First-principles data

crystal	space group	system	functional	remark	result
gas-phase reaction [Ti(NH2)4]2 → 2 Ti(NH2)4	-	-	a collision-limit estimate on ωB97M-V//PBE0-D3(BJ)	not checked against measurements; unsure, as CCSD(T) disagrees	log10 of an upper bound on the high-pressure rate constant in s⁻¹ (200 °C) 10.6; log10 of an upper bound on the high-pressure rate constant in s⁻¹ (300 °C) 12.5
BN	F-43m	Mg on B's site, charge -1, no free-carrier scattering, 1e20 defects/cm³	r²SCAN + T-matrix and Boltzmann transport	this method missed its lab check on dopants that give free carriers; the defect's scattering is probably a little low	reduction of the lattice thermal conductivity at 300 K 53 %; added thermal resistivity at 300 K 1.4 m K/kW
a-In-Zn-O (cation ratio In:Zn = 5:1)	-	O atom (bonded to 3 In and 1 Zn; 3.29 Å from the defect) at an O vacancy (charge +2; the missing O was bonded to 2 In and 1 Zn; nearest metals In at 1.9 Å, Zn at 2.0 Å, In at 2.2 Å, In at 3.0 Å and In at 3.2 Å)	LAK on r²SCAN geometries	such values missed their lab check; a learned potential made the glass; the structure isn't a minimum in HSE06	quadrupole coupling C_Q of ¹⁷O 2.37 MHz
interstitial-type H defect near the boundary of non-crystalline HfO<sub>2</sub> on non-crystalline Al<sub>2</sub>O<sub>3</sub>	-	1.9 Å into the amorphous Al2O3 from interface 2, bonded to 1 O at charge +1, bonded to 2 Hf at charge -1	HSE06	one site in one model; the H stays a proton, with its electrons on the stack's own atoms	net spin moment (charge state 0) 1 μB; length of the H atom's shortest bond, to O (charge state 0) 0.964 Å; intrinsic atomic orbital (IAO) charge of the H atom (charge state 0) 0.40 e; largest Hirshfeld spin of one atom, on Hf (charge state 0) 0.30 μB
added In atom in a-SiOCN (11% H)	-	charge +1, mean over cells	r²SCAN+rVV10 on r²SCAN geometries	not checked against measurements; the glass is a bond-switching model	barrier to migrate 10 Å from its lowest site 1.27 eV
near-interface N dangling bond back-bonded to two Ga and one Al for Si<sub>3</sub>N<sub>4</sub> on polar Al<sub>0.25</sub>Ga<sub>0.75</sub>N faces	-	1.1 Å into the Al0.25Ga0.75N from interface 2, the N face, (000-1), of Al0.25Ga0.75N against Si3N4	HISS	one site in one model; shallow levels aren't counted	stable charge with the Fermi level at the VBM of Al0.25Ga0.75N 0.00 e; stable charge with the Fermi level at the CBM of Al0.25Ga0.75N -1 e
Si–N bond scission in Si(OH)<sub>3</sub>-NHCH<sub>3</sub>, a molecular model of SiCN, via acidic hydrolysis with H<sub>3</sub>O⁺ in water	-	3 further explicit waters, etchant at 1 mol/L, an alternative to the lowest path found, associative path	ωB97M-V/SMD//B3LYP-D4	this method missed its lab check; ωB97M-V's Si-N barriers are far below those from measured etch rates	Gibbs energy barrier at 25 °C (largest rise from the reactants or any minimum reached first) 38.7 kJ/mol
aqueous [Ru(C2H5O7P2)(H2O)4]	-	octahedral, doublet, ligand bound by 2 phosphoryl O, protonated at alcohol O and phosphoryl O; ligand, in any protonation state: 1-hydroxyethane-1,1-diphosphonate	B3LYP-D4/C-PCM with no outer waters	-	highest harmonic wavenumber 3793 cm-1
amorphous InGaZnO4 of low density (5.53 g/cm³)	-	In atom (with a share of the trapped electrons; neighbours O at 2.18, 2.28 and 2.42 Å; nearest metal Ga at 3.05 Å; 3.42 Å from the defect) at interstitial H (charge -1; as a hydroxyl; nearest metals Zn at 2.4 Å, Zn at 2.5 Å, Zn at 2.6 Å, In at 3.3 Å and Ga at 3.4 Å)	HSE06 ΔSCF on r²SCAN geometries	not checked against measurements; a learned potential made the glass; it may ionize in a larger cell; metals trap two of the electrons, and in HSE06 such forms are almost never as stable as charge +1; includes a lasting rearrangement of the glass; without the cell's charged background, about 0.2 eV higher per unit of positive charge	core-level In 3d binding-energy shift (relative to its element's mean in the defect-free film) -0.55 eV
reaction Ru(EtCp)(dmpd)* → Ru(dmpd)* + (EtCp)* on Ru(0001) precovered with 3.8 NH per nm²	-	1.59 nm² cell, dmpd: 2,4-dimethylpentadienyl	r²SCAN+rVV10//rev-vdW-DF2	the same calculation in rev-vdW-DF2 missed its lab check on clean surfaces' barriers; the saddle is mainly another motion than the bond's breaking; the clean surface's value is doubtful	energy of the transition state less that on the clean surface, both relative to the gas 0.91 eV
CH2F2 adsorbed on α-cristobalite SiO2(101) with 2.4 OSiMe3 and 2.4 OH per nm²	-	coverage 0.61 per nm², intact	r²SCAN+rVV10 in VASP	not checked against measurements; one of several forms of this termination	adsorption energy (negative if bound) -0.47 eV
anatase titania	-	Al-on-Ti substitution, charge 0, spin 1/2, about Cs symmetry	DD-PBE0 on HSE06 geometries	a lower, rearranged state exists	net spin on all the Al atoms -0.01 electrons; net spin on all the O atoms 1.05 electrons; net spin on all the Ti atoms -0.04 electrons
gas-phase dissociation SiEt2 → SiEt + C2H5	-	-	B2GP-PLYP-D3(BJ)//ωB97X-D3(BJ)	not checked against measurements	bond dissociation energy at 0 K 2.89 eV
tetragonal Pd<sub>2</sub>Be	I4/mmm	r2SCAN structure	LAK	-	mean Fermi velocity 9.76 ×10⁵ m/s
GaN capped with Si<sub>3</sub>N<sub>4</sub> on its polar surfaces	-	N atom (bonded to 1 H at 1.03 Å, 2 Si at 1.84 to 2.10 Å and 1 Ga at 2.03 Å; 3.4 Å from the defect's centre; 1.4 Å into the amorphous Si3N4 from the interface at the Ga face (0001) of GaN) at a Ga dangling bond (backed by three N) (charge -1; 0.5 Å into the GaN from the interface at the Ga face (0001) of GaN) in a stack	PBEsol ΔSCF on HSE06 geometries	atoms' shifts narrowly missed their lab check; one small model of the interface; the defect has rebonded away from its first site	core-level N 1s binding-energy shift (relative to the same atom without the defect) -0.99 eV; initial-state part of the N 1s shift (relative to the same atom without the defect) -0.88 eV; final-state (screening) part of the N 1s shift (relative to the same atom without the defect) -0.11 eV
wurtzite AlN with B on 16.7% of the cation sites, with the dopants confined to every second basal plane	-	stress-free, Al40B8N48 cell, uniform polarization reversal through the layered hexagonal structure	HSE06 on r²SCAN+rVV10 geometries	not checked against measurements	switching barrier 315.6 meV per formula unit
β-Si<sub>3</sub>N<sub>4</sub>(0001) with NH<sub>2</sub> and NH coverages of 6.0 and 6.0 nm⁻²	-	band of the O-C stretch of CH3 bonded to O (3 modes per cell) at the reacting site after the step N-H* + Hf(OMe)4 → N-Hf(OMe)3* + MeOH, 1.5 nm² cell	rev-vdW-DF2	such values missed their lab check in r2SCAN+rVV10; the product may have lower forms	harmonic wavenumber (intensity-weighted mean) 1089 cm-1
bare Ge(100) p(2×2) surface with tilted dimers	-	C atom (in C3H8N; bonded to 3 H and N) of the adsorbed product of the step Hf(NEtMe)4 → Hf(NEtMe)3* + NEtMe*, coverage 0.78 per nm²	PBEsol ΔSCF on r²SCAN+rVV10 geometries	not checked against measurements; the product may have lower forms	core-level C 1s binding-energy shift (relative to C bonded to 3 H and N in gaseous Hf(NEtMe)4) -0.65 eV
rhombohedral Sb2Te3	R-3m	H on Te's site, on the 6c site with 3 Sb neighbours at a mean 3.00 Å	r²SCAN+rVV10	-	Bader charge of the H atom (defect charge +1) -0.33 e; Bader charge of the H atom (defect charge -1) -0.32 e
an O vacancy with added H near the interface of amorphous Al2O3 on amorphous In3GaZn2O8	-	0.4 Å into the amorphous Al2O3 from interface 1	HSE06	one site in one model; a lower structure may be missing; the passivant doesn't stay bonded at the defect; includes a wider rearrangement of the stack; its depth differs with its charge; not checked against measurements	binding energy (positive if bound) relative to interstitial H 5.8 Å into the amorphous Al2O3 (Fermi level at the VBM of amorphous In3GaZn2O8) 0.16 eV; binding energy (positive if bound) relative to interstitial H 5.8 Å into the amorphous Al2O3 (Fermi level at mid-gap of amorphous In3GaZn2O8) 0.16 eV; binding energy (positive if bound) relative to interstitial H 5.8 Å into the amorphous Al2O3 (Fermi level at the CBM of amorphous In3GaZn2O8) 0.16 eV
aqueous cleavage of the Si-O bond of SiF3-OAs(OH)2 (a cluster model of arsenic-doped oxide) by acid hydrolysis with H3O⁺	-	3 further explicit waters, etchant at 1 mol/L, associative path	r²SCAN-D4/SMD//B3LYP-D4	this method missed its lab check; probably too high, as the hydronium must stay beside the bond	Gibbs energy of the fourth transition state relative to the separated reactants (Si-O breaks, 25 °C) 47.7 kJ/mol; Gibbs energy of the product complex relative to the separated reactants (25 °C) 27.4 kJ/mol
clean Si(111)-2×2 with adatoms	-	band of the rock of SiH2 bonded to C and Si (mixed with the motion of the slab's own bonds; one mode per cell) at the reacting site after the step SiH3CH3(g) → SiH2CH3* + H* (at an adatom and the nearest rest atom (bare Si and bare Si)), 1.5 nm² cell	rev-vdW-DF2	not checked against measurements; the product may have lower forms	infrared intensity (per cell, field normal to the surface) 0.0 km/mol
oxygen vacancy in amorphous In–Zn–O (In:Zn = 1:1)	-	162-atom sample no. 7	r²SCAN	a learned potential made the glass; not checked against measurements	mean energy over all O sites, relative to the most stable form found (charge +2, each only locally relaxed) 1.40 eV; standard deviation of the energy over all O sites (charge +2, each only locally relaxed) 0.58 eV
amorphous In-Ga-Zn oxide (In:Ga:Zn = 1:3:6)	-	H atom (neighbours Zn at 1.64 Å (which has 3 O), Zn at 1.68 Å (3 O); nearest O at 2.85 and 2.92 Å) at an O vacancy holding two H (charge +1; as two H on metals; the missing O was bonded to 4 Zn; nearest metals Zn at 1.8 Å, Zn at 2.1 Å, Zn at 2.5 Å, Zn at 2.8 Å and Ga at 3.4 Å)	HSE06 on r²SCAN geometries	a learned potential made the glass; the structure isn't a minimum in HSE06; this form is never the stable one in HSE06	isotropic ¹H hyperfine coupling 5.4 MHz; principal ¹H hyperfine value (smallest in size) 4.1 MHz; principal ¹H hyperfine value (middle in size) 4.5 MHz; principal ¹H hyperfine value (largest in size) 7.4 MHz
tetragonal CuAl<sub>2</sub> (copper dialuminide)	I4/mcm	Zn-on-Al substitution	LAK + defect scattering theory	not checked against measurements	residual resistivity in the dilute limit (averaged over directions) 0.827 μΩ cm per at.%
3C-carborundum	-	P-on-Si substitution	r²SCAN with HSE06 band edges	a further charge may be stable; this method missed its lab check	highest stable charge 1 e; lowest stable charge 0.00 e
the reaction SiH2I2* → SiHI2* + H* on Si-terminated C49-TiSi2(021) (axes a < c < b)	-	-	r²SCAN+rVV10//rev-vdW-DF2	the same calculation in rev-vdW-DF2 missed its lab check; it probably has a faster way to split; the saddle is mainly another motion than the bond's breaking; further bonds break past the saddle	activation barrier from the adsorbed reactant 0.19 eV; energy of the transition state relative to the gas-phase reactant -0.29 eV
W(110) slab with a single Mg-for-W substitution at 2.2 Å depth	-	-	RPBE on rescaled rev-vdW-DF2 geometries	the same calculation in rev-vdW-DF2 missed its lab check on pure metals	substitution energy (Mg taken from solid Mg, W returned to solid W) 1.34 eV; segregation energy (from the like site 4.4 Å deep, negative if this site is favored) 0.11 eV
isolated Mo adatom on Mo(211)	-	-	transition-state theory on r²SCAN+rVV10	this method missed its lab check on barriers; the slab's magnetism may be an artefact	rate per path of hopping in the easiest direction (25 °C) 86 s⁻¹; rate per path of hopping in the easiest direction (100 °C) 11000 s⁻¹; rate per path of hopping in the easiest direction (250 °C) 2.9e+06 s⁻¹; rate per path of hopping in the easiest direction (400 °C) 6.4e+07 s⁻¹
an isolated pair of neutral Br and Sr atoms	-	lowest electronic state found, head-on collision, by centre-of-mass energy	scalar-relativistic r²SCAN	not checked against measurements	distance of closest approach (at 1 eV) 1.997 Å; distance of closest approach (at 3 eV) 1.917 Å; distance of closest approach (at 10 eV) 1.736 Å; distance of closest approach (at 30 eV) 1.484 Å; distance of closest approach (at 100 eV) 1.153 Å; distance of closest approach (at 300 eV) 0.874 Å
amorphous-phase Al<sub>2</sub>O<sub>3</sub>	-	reaction Al-O + CH3OH → Al-OCH3 + H-O of one molecule with one Al-O bond, at one 1.91 Å bond picked as typical, with the attacked Al bonded to 5 O, and the leaving O to 4 Al at angles of 91°, 92° and 156° to the bond	transition-state theory on r²SCAN+rVV10	not checked against measurements; a learned potential made the glass; other bonds change too; the attacked bond doesn't fully break; no tunnelling or back reaction	log10 of the prefactor in s⁻¹ (including the zero-point term, 25 °C) 15.0; log10 of the prefactor in s⁻¹ (including the zero-point term, 400 °C) 14.0; log10 of the prefactor in s⁻¹ (including the zero-point term, 900 °C) 13.7
an isolated pair of neutral F and As atoms	-	lowest electronic state found, relative to the separate atoms	scalar-relativistic MP2	not checked against measurements	interaction energy (0.5 Å apart) 599.9 eV; interaction energy (0.6 Å apart) 343.7 eV; interaction energy (0.7 Å apart) 207.7 eV; interaction energy (0.8 Å apart) 122.1 eV; interaction energy (0.9 Å apart) 69.16 eV; interaction energy (1 Å apart) 37.53 eV